DFT (r2SCAN) run on single interstitial Mg atom in a-W39Si23N38, largest-void insertion with ionic relaxation, mean of the per-site values (remark: this method missed its lab check; a learned potential made the glass; the glass settled further at some sites; a lower path may be missing; single hops understate the barrier to diffusion) finished: energy barrier of the most facile single hop = 2.01 eV, E_sol(TS) of the lowest-barrier hop, ref. bulk Mg = 0.85 eV
PBEsol on r2SCAN geometries run on single interstitial Pt atom in a-Ti35Al15N50, largest-void insertion with ionic relaxation, mean of the per-site values (remark: the same calculation in r2SCAN missed its lab check; a learned potential made the glass; other atoms move most in some hops; the glass settled further at some sites; single hops understate the barrier to diffusion) finished: energy barrier of the most facile single hop = 1.46 eV, E_sol(TS) of the lowest-barrier hop, ref. bulk Pt = 1.57 eV
RPBE on r2SCAN geometries run on an extra Mg atom in amorphous Mo2C, relaxed from the largest voids, mean over sites (remark: the same calculation in r2SCAN missed its lab check; a learned potential made the glass; single hops understate the barrier to diffusion) finished: energy barrier of the most facile single hop = 1.72 eV, E_sol(TS) of the lowest-barrier hop, ref. bulk Mg = 3.59 eV
PBEsol on r2SCAN geometries run on single interstitial Be atom in a-Ta75Si25, largest-void insertion with ionic relaxation, mean of the per-site values (remark: the same calculation in r2SCAN missed its lab check; a learned potential made the glass; single hops understate the barrier to diffusion) finished: energy barrier of the most facile single hop = 1.12 eV, E_sol(TS) of the lowest-barrier hop, ref. bulk Be = 1.25 eV
DFT (r2SCAN) run on single interstitial Y atom in a-Ta50Si20N30, largest-void insertion with ionic relaxation, mean of the per-site values (remark: this method missed its lab check; a learned potential made the glass; other atoms move most in some hops; some hops don't start from their lowest state; single hops understate the barrier to diffusion) finished: energy barrier of the most facile single hop = 2.19 eV
DFT (r2SCAN) run on single interstitial Ta atom in a-Cu50Zr50, largest-void insertion with ionic relaxation, mean of the per-site values (remark: this method missed its lab check; a learned potential made the glass; single hops understate the barrier to diffusion) finished: energy barrier of the most facile single hop = 0.88 eV
PBEsol on r2SCAN geometries run on an extra K atom in amorphous MoN, relaxed from the largest voids, mean over sites (remark: the same calculation in r2SCAN missed its lab check; a learned potential made the glass; other atoms move most in some hops; the glass settled further at some sites; single hops understate the barrier to diffusion) finished: energy barrier of the most facile single hop = 1.72 eV
RPBE on r2SCAN geometries run on single interstitial Zn atom in a-Ni50Zr50, largest-void insertion with ionic relaxation, mean of the per-site values (remark: the same calculation in r2SCAN missed its lab check; a learned potential made the glass; single hops understate the barrier to diffusion) finished: energy barrier of the most facile single hop = 0.70 eV
DFT (r2SCAN) run on single interstitial Li atom in a-Ir45Ta55, largest-void insertion with ionic relaxation, mean of the per-site values (remark: this method missed its lab check; a learned potential made the glass; some hops end in hardly any well; single hops understate the barrier to diffusion) finished: energy barrier of the most facile single hop = 1.36 eV
RPBE on r2SCAN geometries run on an extra P atom in amorphous Ti38B25N37, relaxed from the largest voids, mean over sites (remark: the same calculation in r2SCAN missed its lab check; a learned potential made the glass; some hops don't start from their lowest state; single hops understate the barrier to diffusion) finished: energy barrier of the most facile single hop = 1.32 eV, E_sol(TS) of the lowest-barrier hop, ref. bulk P = 2.03 eV
RPBE on r2SCAN geometries run on single interstitial V atom in a-ZrB2, largest-void insertion with ionic relaxation, mean of the per-site values (remark: the same calculation in r2SCAN missed its lab check; a learned potential made the glass; other atoms move most in some hops; single hops understate the barrier to diffusion) finished: energy barrier of the most facile single hop = 1.91 eV, E_sol(TS) of the lowest-barrier hop, ref. bulk V = 2.11 eV
RPBE on r2SCAN geometries run on single interstitial Ge atom in a-Ti47N33O20, largest-void insertion with ionic relaxation, mean of the per-site values (remark: the same calculation in r2SCAN missed its lab check; a learned potential made the glass; other atoms move most in some hops; single hops understate the barrier to diffusion) finished: energy barrier of the most facile single hop = 1.16 eV, E_sol(TS) of the lowest-barrier hop, ref. bulk Ge = 2.96 eV
PBEsol on r2SCAN geometries run on single interstitial Be atom in a-ZrB2, largest-void insertion with ionic relaxation, mean of the per-site values (remark: the same calculation in r2SCAN missed its lab check; a learned potential made the glass; single hops understate the barrier to diffusion) finished: energy barrier of the most facile single hop = 1.65 eV, E_sol(TS) of the lowest-barrier hop, ref. bulk Be = 1.18 eV
PBEsol on r2SCAN geometries run on single interstitial Li atom in a-TiB2, largest-void insertion with ionic relaxation, mean of the per-site values (remark: the same calculation in r2SCAN missed its lab check; a learned potential made the glass; the glass settled further at some sites; some hops end in hardly any well; single hops understate the barrier to diffusion) finished: energy barrier of the most facile single hop = 1.94 eV, E_sol(TS) of the lowest-barrier hop, ref. bulk Li = 1.61 eV
DFT (r2SCAN) run on single interstitial Nb atom in a-TaB2, largest-void insertion with ionic relaxation, mean of the per-site values (remark: this method missed its lab check; a learned potential made the glass; other atoms move most in some hops; single hops understate the barrier to diffusion) finished: energy barrier of the most facile single hop = 3.15 eV, E_sol(TS) of the lowest-barrier hop, ref. bulk Nb = 2.89 eV
PBEsol on r2SCAN geometries run on single interstitial Au atom in a-Ta39Al14N47, largest-void insertion with ionic relaxation, mean of the per-site values (remark: the same calculation in r2SCAN missed its lab check; a learned potential made the glass; single hops understate the barrier to diffusion) finished: energy barrier of the most facile single hop = 1.47 eV, E_sol(TS) of the lowest-barrier hop, ref. bulk Au = 3.12 eV
PBEsol on r2SCAN geometries run on an extra Sb atom in amorphous Ti42Si8N50, relaxed from the largest voids, mean over sites (remark: the same calculation in r2SCAN missed its lab check; a learned potential made the glass; the glass settled further at some sites; single hops understate the barrier to diffusion) finished: energy barrier of the most facile single hop = 2.32 eV, E_sol(TS) of the lowest-barrier hop, ref. bulk Sb = 2.43 eV
PBEsol on r2SCAN geometries run on an extra Nb atom in amorphous Ni60Nb40, relaxed from the largest voids, mean over sites (remark: the same calculation in r2SCAN missed its lab check; a learned potential made the glass; single hops understate the barrier to diffusion) finished: energy barrier of the most facile single hop = 1.41 eV
RPBE on r2SCAN geometries run on single interstitial Ti atom in a-Zr41Si11N48, largest-void insertion with ionic relaxation, mean of the per-site values (remark: the same calculation in r2SCAN missed its lab check; a learned potential made the glass; the electronic state varies in some hops; single hops understate the barrier to diffusion) finished: energy barrier of the most facile single hop = 1.03 eV
DFT (r2SCAN) run on single interstitial Be atom in a-Ir45Ta55, largest-void insertion with ionic relaxation, mean of the per-site values (remark: this method missed its lab check; a learned potential made the glass; single hops understate the barrier to diffusion) finished: energy barrier of the most facile single hop = 1.34 eV
RPBE on r2SCAN geometries run on single interstitial Li atom in a-Ti35Al15N50, largest-void insertion with ionic relaxation, mean of the per-site values (remark: the same calculation in r2SCAN missed its lab check; a learned potential made the glass; single hops understate the barrier to diffusion) finished: energy barrier of the most facile single hop = 1.01 eV, E_sol(TS) of the lowest-barrier hop, ref. bulk Li = 0.59 eV
RPBE on r2SCAN geometries run on single interstitial Ti atom in a-Cu50Zr50, largest-void insertion with ionic relaxation, mean of the per-site values (remark: the same calculation in r2SCAN missed its lab check; a learned potential made the glass; single hops understate the barrier to diffusion) finished: energy barrier of the most facile single hop = 0.64 eV
DFT (r2SCAN) run on single interstitial Hf atom in a-W64B20N16, largest-void insertion with ionic relaxation, mean of the per-site values (remark: this method missed its lab check; a learned potential made the glass; some hops don't start from their lowest state; single hops understate the barrier to diffusion) finished: energy barrier of the most facile single hop = 2.94 eV, E_sol(TS) of the lowest-barrier hop, ref. bulk Hf = 2.15 eV
PBEsol on r2SCAN geometries run on an extra Re atom in amorphous Ir45Ta55, relaxed from the largest voids, mean over sites (remark: the same calculation in r2SCAN missed its lab check; a learned potential made the glass; single hops understate the barrier to diffusion) finished: energy barrier of the most facile single hop = 1.59 eV
PBEsol on r2SCAN geometries run on single interstitial B atom in a-W2C, largest-void insertion with ionic relaxation, mean of the per-site values (remark: the same calculation in r2SCAN missed its lab check; a learned potential made the glass; the glass settled further at some sites; other atoms move most in some hops; some hops end in hardly any well; single hops understate the barrier to diffusion) finished: energy barrier of the most facile single hop = 0.97 eV, E_sol(TS) of the lowest-barrier hop, ref. bulk B = 0.57 eV
RPBE on r2SCAN geometries run on an extra Mg atom in amorphous Ti47N33O20, relaxed from the largest voids, mean over sites (remark: the same calculation in r2SCAN missed its lab check; a learned potential made the glass; the glass settled further at some sites; other atoms move most in some hops; single hops understate the barrier to diffusion) finished: energy barrier of the most facile single hop = 1.07 eV, E_sol(TS) of the lowest-barrier hop, ref. bulk Mg = 1.33 eV
PBEsol on r2SCAN geometries run on single interstitial Bi atom in a-Ti37Al27C36, largest-void insertion with ionic relaxation, mean of the per-site values (remark: the same calculation in r2SCAN missed its lab check; a learned potential made the glass; other atoms move most in some hops; single hops understate the barrier to diffusion) finished: energy barrier of the most facile single hop = 1.30 eV
DFT (r2SCAN) run on single interstitial La atom in a-MoN, largest-void insertion with ionic relaxation, mean of the per-site values (remark: this method missed its lab check; a learned potential made the glass; some hops end in hardly any well; single hops understate the barrier to diffusion) finished: energy barrier of the most facile single hop = 2.63 eV
RPBE on r2SCAN geometries run on single interstitial Sn atom in a-Ru80P20, largest-void insertion with ionic relaxation, mean of the per-site values (remark: the same calculation in r2SCAN missed its lab check; a learned potential made the glass; single hops understate the barrier to diffusion) finished: energy barrier of the most facile single hop = 1.69 eV
RPBE on r2SCAN geometries run on single interstitial Li atom in a-Ru70Ta30, largest-void insertion with ionic relaxation, mean of the per-site values (remark: the same calculation in r2SCAN missed its lab check; a learned potential made the glass; single hops understate the barrier to diffusion) finished: energy barrier of the most facile single hop = 1.14 eV
PBEsol on r2SCAN geometries run on single interstitial In atom in a-Ti42Si8N50, largest-void insertion with ionic relaxation, mean of the per-site values (remark: the same calculation in r2SCAN missed its lab check; a learned potential made the glass; single hops understate the barrier to diffusion) finished: energy barrier of the most facile single hop = 2.24 eV, E_sol(TS) of the lowest-barrier hop, ref. bulk In = 3.03 eV
DFT (r2SCAN) run on single interstitial Pt atom in a-Zr41Si11N48, largest-void insertion with ionic relaxation, mean of the per-site values (remark: this method missed its lab check; a learned potential made the glass; single hops understate the barrier to diffusion) finished: energy barrier of the most facile single hop = 1.05 eV, E_sol(TS) of the lowest-barrier hop, ref. bulk Pt = 0.36 eV